Calculated properties

Calculations on Zn8Ge3SiO16 [P-4m2, tetragonal] (gap: HSE06) with the Bethe-Salpeter equation (on r2SCAN's bands) yield a BSE binding energy of the lowest singlet exciton of 0.227 eV.

With the Bethe-Salpeter equation (on r2SCAN's bands), we obtain for Li7CuAl8O16 [R-3m] a BSE binding energy of the lowest singlet exciton of 1.997 eV and a ΔE_ST of 402.4 meV.

Calculations on CuMg23Cd7GaO32 [P1, triclinic] with the Bethe-Salpeter equation (on r2SCAN's bands) yield a BSE binding energy of the lowest singlet exciton of 0.483 eV and a ΔE_ST of 56.3 meV.

With the Bethe-Salpeter equation (on r2SCAN's bands), we obtain for Ca17CuMo6O35F [P1, triclinic] (gap: HSE06) a BSE binding energy of the lowest singlet exciton of 1.130 eV and a ΔE_ST of 253.3 meV.

Calculations on AlTeBr7 [Pc] with the Bethe-Salpeter equation (on r2SCAN's bands) yield a BSE binding energy of the lowest singlet exciton of 1.070 eV, an energy of the first bright exciton relative to the lowest singlet exciton of 185 meV, an energy difference ΔE between the first non-dark singlet state and the lowest singlet state of 1 meV, a first bright exciton's total oscillator strength of 0.43 per nm³, a f_osc (first bright exciton, optimal polarization) of 1.3 per nm³ and a ΔE_ST of 520.8 meV.

With the Bethe-Salpeter equation (on r2SCAN's bands), we obtain for Cs4ZnSe3 [P2_1/m, monoclinic] a BSE binding energy of the lowest singlet exciton of 0.462 eV, an energy of the first bright exciton relative to the lowest singlet exciton of 212 meV, an energy difference ΔE between the first non-dark singlet state and the lowest singlet state of 212 meV, a first bright exciton's total oscillator strength of 0.55 per nm³, a f_osc (first bright exciton, optimal polarization) of 1.6 per nm³ and a ΔE_ST of 63.8 meV.

With the Bethe-Salpeter equation (on r2SCAN's bands), we obtain for Be3WN4 [P6_3mc, hexagonal] (gap: G0W0) a BSE binding energy of the lowest singlet exciton of 0.562 eV, an energy of the first bright exciton relative to the lowest singlet exciton of 250 meV, an energy difference ΔE between the first non-dark singlet state and the lowest singlet state of 138 meV, a first bright exciton's total oscillator strength of 0.38 per nm³, a f_osc (first bright exciton, optimal polarization) of 0.6 per nm³ and a ΔE_ST of 115.9 meV.

With the Bethe-Salpeter equation (on r2SCAN's bands), we obtain for SrCaHf2O6 [Pmn2_1, orthorhombic] a BSE binding energy of the lowest singlet exciton of 0.552 eV, an energy of the first bright exciton relative to the lowest singlet exciton of 34 meV, an energy difference ΔE between the first non-dark singlet state and the lowest singlet state of 34 meV, a first bright exciton's total oscillator strength of 1.00 per nm³, a f_osc (first bright exciton, optimal polarization) of 3.0 per nm³ and a ΔE_ST of 49.7 meV.

With the Bethe-Salpeter equation (on r2SCAN's bands), we obtain for Sm3Sc(HO2)(SeO4)4(OH)3·4H2O [P1, triclinic] (gap: HSE06) a BSE binding energy of the lowest singlet exciton of 1.574 eV and an energy difference ΔE between the first non-dark singlet state and the lowest singlet state of 247 meV.

Calculations on ScAlO3 perovskite with the Bethe-Salpeter equation (on r2SCAN's bands) yield a BSE binding energy of the lowest singlet exciton of 0.919 eV, an energy of the first bright exciton relative to the lowest singlet exciton of 94 meV, an energy difference ΔE between the first non-dark singlet state and the lowest singlet state of 94 meV and a ΔE_ST of 104.0 meV.

Calculations on Ti8Ge16O47Se [P1] with the Bethe-Salpeter equation (on r2SCAN's bands) yield a BSE binding energy of the lowest singlet exciton of 0.862 eV and a ΔE_ST of 70.2 meV.

Calculations on zircon-type HfSiO4 (gap: G0W0) with the Bethe-Salpeter equation (on r2SCAN's bands) yield a BSE binding energy of the lowest singlet exciton of 1.205 eV, an energy difference ΔE between the first non-dark singlet state and the lowest singlet state of 0.000 meV and a ΔE_ST of 124.9 meV.

With the Bethe-Salpeter equation (on r2SCAN's bands), we obtain for InGa3(BO3)4 [R32, rhombohedral] (gap: G0W0) a BSE binding energy of the lowest singlet exciton of 0.573 eV, an energy of the first bright exciton relative to the lowest singlet exciton of 0.000 meV, an energy difference ΔE between the first non-dark singlet state and the lowest singlet state of 0.000 meV, a first bright exciton's total oscillator strength of 0.13 per nm³, a f_osc (first bright exciton, optimal polarization) of 0.2 per nm³ and a ΔE_ST of 117.2 meV.

Calculations on K15Ga7Al8O28(NH2)F3 [P1, triclinic] with the Bethe-Salpeter equation (on r2SCAN's bands) yield a BSE binding energy of the lowest singlet exciton of 1.035 eV, an energy difference ΔE between the first non-dark singlet state and the lowest singlet state of 0.000 meV and a ΔE_ST of 296.5 meV.

With the Bethe-Salpeter equation (on r2SCAN's bands), we obtain for Sr2HfGeO6 [I4/m] a BSE binding energy of the lowest singlet exciton of 0.593 eV, an energy of the first bright exciton relative to the lowest singlet exciton of 418 meV, an energy difference ΔE between the first non-dark singlet state and the lowest singlet state of 418 meV and a ΔE_ST of 190.1 meV.

Calculations on wurtzite-derived BeSiN2 (gap: G0W0) with the Bethe-Salpeter equation (on r2SCAN's bands) yield a BSE binding energy of the lowest singlet exciton of 0.341 eV, an energy difference ΔE between the first non-dark singlet state and the lowest singlet state of 4 meV and a ΔE_ST of 27.6 meV.

Calculations on Cu3ZnInSnO6 [C2, monoclinic] with the Bethe-Salpeter equation (on r2SCAN's bands) yield a BSE binding energy of the lowest singlet exciton of 0.207 eV, an energy difference ΔE between the first non-dark singlet state and the lowest singlet state of 207 meV and a ΔE_ST of 82.6 meV.

With the Bethe-Salpeter equation (on r2SCAN's bands), we obtain for MgCdSiS4 [I-4, tetragonal] a BSE binding energy of the lowest singlet exciton of 0.283 eV, an energy of the first bright exciton relative to the lowest singlet exciton of 0.000 meV, an energy difference ΔE between the first non-dark singlet state and the lowest singlet state of 0.000 meV and a ΔE_ST of 230.9 meV.

Calculations on K3AgMg4(AsO4)2(PO4)2·4H2O [P1] (gap: G0W0) with the Bethe-Salpeter equation (on r2SCAN's bands) yield a BSE binding energy of the lowest singlet exciton of 2.421 eV and a ΔE_ST of 598.9 meV.

Calculations on TlLu7Ge4O20 [Pc] (gap: HSE06) with the Bethe-Salpeter equation (on r2SCAN's bands) yield a BSE binding energy of the lowest singlet exciton of 0.742 eV, a first bright exciton's total oscillator strength of 0.12 per nm³, a f_osc (first bright exciton, optimal polarization) of 0.4 per nm³ and a ΔE_ST of 407.1 meV.